First-principles data

At the DFT (PBE) level, Na<sub>Zr</sub> (site 2 of 2) in Ta<sub>2</sub>Zr<sub>3</sub>C<sub>5</sub> (C2/m) (1 in 9) (remark: doubtful) shows a substitutional energy of 4.63 eV. At the DFT (PBEsol) level, Ti<sub>Si</sub><sup>0</sup> in hexagonal Ti<sub>5</sub>Si<sub>3</sub> (32-atom cell, Si-rich) shows a defect formation energy of 4.65 eV. According to PET-MAD-S 1.6 (machine-learned potential), a sheet of Hf4S4Te3Se (remark: doubtful: the cell and its end members may not have kept one structure) has a mixing energy relative to isostructural HfSSe and HfSTe sheets of -0.744 meV per atom. According to PBE+D3(BJ), a neutral missing phosphorus atom (next to 3 Mo) in Cl₂MoP₂W (P3m1) (24 atoms/cell) has a theoretical energy of the lowest unoccupied state relative to the highest occupied state of 0.000 eV. At the rev-vdW-DF2 level, a sheet of PbTiCl6 (R3) (2 layers) shows an energy of cleavage of 0.19 J/m^2. According to RPBE, TiCoNiSi6 (P3m1) has a density of electronic states g(E) within roughly 0.4 eV on either side of the Fermi level of 0.294 states/eV per atom. According to DFT (PBE), a (11-20) slab of HgBaO<sub>2</sub> (R-3m) (4.2 Å film) has an IP of 4.66 eV. At the PET-MAD-S 1.6 (machine-learned potential) level, Al<sub>2</sub>In<sub>4</sub>P<sub>3</sub>Sb<sub>3</sub> (Cm) shows an enthalpy of formation of -0.28 eV per atom.